According to r2SCAN meta-GGA, L12 zirconium trialuminide (remark: not checked against measurements) has a closed electron pocket share of the Fermi surface area of 93 % and a contribution of closed hole sheets to the total Fermi surface area of 7 %.
At the r2SCAN molecular dynamics level, one impact of a neutral 6.8 eV Xe atom on adsorbate-free Pt(111) (45° off-normal incidence, aimed along a line 1.59 Å from one top-layer Pt atom and 1.69 Å from another, substrate temperature 0 K, depths relative to the highest substrate atom, negative above it) (remark: one trajectory, not a mean) shows a slab KE at t = 395.2 fs of 1.25 eV.
At the transition-state theory on ωB97M-V//r2SCAN+rVV10 level, the reaction O-Hf(NEtMe)3* + H2O → O-Hf(NEtMe)2(OH)* + HNEtMe (co-reactant's ligand exchange; following O-H* + Hf(NEtMe)4 → O-Hf(NEtMe)3* + HNEtMe; the grafted Hf is bonded to two O and one OH of the surface) on hydroxylated monoclinic HfO2(001), with 7.6 bridging OH per nm² (1.06 nm² cell) (remark: r2SCAN+rVV10 missed its lab check on barriers; a higher saddle may lie on the way; the barrier may be largely the molecule's release from another site) shows a log10 of the rate coefficient in s⁻¹ for crossing the barrier out of the adsorbed state at 400 °C of 6.3.
According to r2SCAN+rVV10//rev-vdW-DF2, the reaction Ru(cymene)(chd)* + O* → Ru(chd)* + cyclo[C(CH(CH3)2)CHCHC(CH3)(O)CHCH]* on Ru(10-15) (chd: 1,3-cyclohexadiene, cymene: p-cymene) (remark: this method puts whole depositions too far uphill) has a ΔE_r (each adsorbed species calculated separately) of 0.75 eV.
According to ωB97M-V//PBE0-D3(BJ), the gas-phase reaction InH2Et → InHEt + H (remark: not checked against measurements) has a bond-breaking enthalpy at 298 K of 300.7 kJ/mol, a reaction Gibbs energy, Δ_rG, at T = 298 K and p = 1 bar of 267 kJ/mol, a reaction Gibbs energy, Δ_rG, at T = 500 K and p = 1 bar of 243 kJ/mol and a reaction Gibbs energy, Δ_rG, at T = 700 K and p = 1 bar of 219 kJ/mol.
At the RPBE level, D022 Al3Hf (space group I4/mmm) shows a length of lattice vector a of 3.974 angstrom and a lattice parameter c of 8.966 angstrom. Experiment gives it a = 3.893, c = 8.925 Å (D022).
At the harmonic transition-state theory on RPBE//rev-vdW-DF2 level, H loss from cyclo[C(CHCH)CCHCHCH]* to the surface, giving cyclo[C(CCH)CCHCHCH]* + H*, on Rh(211) shows a log10 of the forward rate constant in s⁻¹ at 200 °C of 8.7, a log10 of the forward rate constant in s⁻¹ at 300 °C of 9.5, a log10 of the forward rate constant in s⁻¹ at 400 °C of 10.1 and a log10 of the reverse rate constant in s⁻¹ at 300 °C, per site at unit coverages of 6.9.
At the HSE06 on r2SCAN geometries level, an O atom (bonded to 1 In and 3 Zn; 3.48 Å from the defect) at an O vacancy holding one H (charge -1; as H on metal; the missing O was bonded to 4 Zn; nearest metals Zn at 1.8 Å, Zn at 1.9 Å, Zn at 2.2 Å, Zn at 2.8 Å and Zn at 3.4 Å) in amorphous ternary oxide containing indium and zinc in a mole ratio of 1 to 5 (remark: such values missed their lab check; a learned potential made the glass; it may ionize in a larger cell; metals trap two of the electrons, and in HSE06 such forms are almost never as stable as charge +1) shows a nuclear quadrupole coupling constant C_Q of ¹⁷O of 1.06 MHz.